Calculated properties

| compound | symmetry | case | method | remark | result |
|---|---|---|---|---|---|
| AlMg2NaSe4 (100) | I-42m | 6.3 Å film | BLYP+D3 | - | computed smallest direct gap 1.694 eV |
| spinel Ga2ZnO4 | Fd-3m | Sc_Ga, 1 in 8 | PBEsol | - | substitution energy -3.59 eV |
| Al2In3As4Sb | Imm2 | - | r²SCAN+SOC | doubtful: it includes the strain energy of another functional's geometry | energy of formation -0.41 eV per atom |
| MoVTa | Imma | - | PET-OMAD-S (machine-learned potential) | - | shear modulus (Hill average) 64.24 GPa; Young's modulus (Hill average) 174.8 GPa; highest zone-centre vibration of the computed cell 402.1 cm⁻¹; energy of mixing from TaV2 and TaMo2 in the Fd-3m structure -60.64 meV/atom; Poisson's ratio (Hill average) 0.361; longitudinal speed of sound in a polycrystal 5.032 km/s |
| TaBiO4 | P-1 | Cr_Bi (site 1 of 2), 1 in 4 | PBEsol+DMFT | - | largest lasting moment of a d shell in the paramagnet 2.960 μB; largest instantaneous moment of a d shell 3.086 μB |
| CoSrSeO6 (11-20) | P312 | 9.7 Å film | HISS | doubtful: this k-mesh is coarse for a metal | ionization potential 8.57 eV |
| Ni2Pd2TiZrHfAs4 | Pm | - | HISS | - | computed gap between filled and empty levels 0.000 eV |
| RuRh2 | I4/mmm | (001) surface, 17.0 Å film | HISS | - | computed band gap 0.00 eV |
| Rh9IrTi2 | P4/mmm | neutral Ti_Ir, 48-atom cell, from the pure elements | r²SCAN | doubtful | defect formation energy -2.81 eV |
| Al9Cu2Pt4 | P-1 | Mn_Cu, 1 in 4 | r²SCAN | - | lattice constant a 4.189 Å; lattice constant b 6.620 Å; lattice constant c 8.847 Å; mean distance from the doped site to its 11 nearest neighbours 2.574 Å; change in volume per atom -0.234 % |
| PdScLiGe | F-43m | - | PBEsol | - | energy of formation -0.80 eV per atom |
| Al4Ni2Ru3Nb (010) | Amm2 | 8.4 Å film | optB86b-vdW | - | density of states within about 0.2 eV of the Fermi level 0.544 states/eV per atom |
| AuPb2I7 (100) | P-1 | 17.3 Å film | r²SCAN | - | ionization potential 6.14 eV |
| Zr2Ta2WC5 | C2/m | neutral H interstitial, 30-atom cell, from the pure elements | vdW-DF3-opt1 | doubtful: it includes the strain energy of another functional's geometry | defect formation energy 1.42 eV |
| MgCaP (100) | I4/mmm | 4.1 Å film | PBEsol | - | surface energy 0.84 J/m² |
| SrPdF4 | I4/mcm | Pb substituting for Sr, 1 in 4 | PET-OMat-S (machine-learned potential) | - | substitution energy 4.64 eV |
| Sc2S2BrI | - | two-dimensional (2D) nanosheet | LDA | doubtful | electron affinity 4.42 eV |
| PdPtSc2 (110) | Fm-3m | 9.2 Å film | HSE06 | - | computed band gap 0.00 eV |
| 6H-ZnS | P63mc | B substituting for Zn (site 2 of 3), 1 in 18 | HSE06 | doubtful | net spin moment of the cell 0.499 μB; largest spin moment on one atom 0.066 μB |
| Pd5Co (100) | Cmmm | 3.8 Å film | PBEsol | - | net moment 0.66 μB per atom |
| AuCs5AsP | R3m | - | r²SCAN | - | hole mass (harmonic mean over directions) 0.767 m_e; shear modulus (Hill average) 6.29 GPa; Young's modulus (Hill average) 16.89 GPa; energy of mixing from Cs5AuAs2 and Cs5AuP2 in the R-3m structure -0.599 meV/atom; Poisson's ratio (Hill average) 0.343; longitudinal speed of sound in a polycrystal 2.270 km/s |
| Mo2W5Ta | I4/mmm | neutral V_Mo, 32-atom cell, from the pure elements | PET-OMat-S (machine-learned potential) | - | defect formation energy 3.94 eV |
| VMgO3 | Cmcm | - | r²SCAN | - | net moment 0.20 μB per atom |
| keatite (SiO2) | P4_32_12 | F_O (site 1 of 3), 1 in 24 | r²SCAN | doubtful: differences from other cells or methods may come from unequal k-meshes, smearings or other settings | largest spin moment on one atom 0.138 μB |